a-SiO₂ with 4.1 Si-CH₃ groups/nm², etch step (*O)3Si(CH3) + HF(g) + H2O(g) → (*O)3SiF + CH4(g) + H2O(g) (HF replacing CH3, with H2O as the proton's relay), at the Si that starts bonded to O at 1.61, O at 1.64, O at 1.66 and C at 1.84 Å, whose 1.84 Å bond breaks, 1.45 nm² cell
functional: HSE06-D3(BJ)//r2SCAN+rVV10 with a CCSD(T) cluster correction
remark: not checked against measurements; one patch of a glass that a learned potential made; one site of one small amorphous model
energy of co-adsorption of both molecules prior to reaction (exothermic negative): -0.84 eV